Calculated properties

Within r²SCAN, Hf4Rh3Zn (I4/mmm) is found to have a mean Bader charge (Hf) of 1.56 e, a mean Bader charge (Rh) of -1.87 e and a mean Bader charge (Zn) of -0.62 e.